First-principles data

According to LDA, Mg2Hg4Se4TeS [Cm] (remark: doubtful: it includes the strain energy of another functional's geometry) has a formation energy per atom of -0.55 eV per atom.